Calculated properties

When L12 Pt3Ga (Pm-3m) is calculated with GGA-PBE, the density of states within about 0.2 eV of the Fermi energy is 0.702 states/eV per atom, the average electron speed at the Fermi level is 3.365 10⁵ m/s, the G$_H$ is 78.23 GPa, the aggregate Young's modulus Y (VRH) is 209.4 GPa, the C$_{11}$ is 295.2 GPa and the C$_{12}$ is 176.2 GPa.